{"compound": "an O vacancy near the interface of HfSiO4 on Si(001)", "system": "0.9 Å into the amorphous HfSiO4 from interface 1, the upper (001) face of Si against HfSiO4, total charge 0, reaction: Si-Si + H2 → Si-H + H-Si", "method": "HSE06", "remark": "one path at one site in one model; not checked against measurements", "energy of the initial state relative to the neutral site alone and H2 in the gas [eV]": 0.27, "energy of the transition state relative to the neutral site alone and H2 in the gas [eV]": 1.70, "energy of the final state relative to the neutral site alone and H2 in the gas [eV]": -0.39}
{"compound": "an O vacancy near the interface of amorphous HfO2 on amorphous SiO2", "system": "1.3 Å into the amorphous HfO2 from interface 2, total charge 0, reaction: the O vacancy + H2 → 2 H on its cations", "method": "HSE06", "remark": "one path at one site in one model; not checked against measurements", "energy of the initial state relative to the neutral site alone and H2 in the gas [eV]": 1.50, "energy of the transition state relative to the neutral site alone and H2 in the gas [eV]": 1.66, "energy of the final state relative to the neutral site alone and H2 in the gas [eV]": -0.69}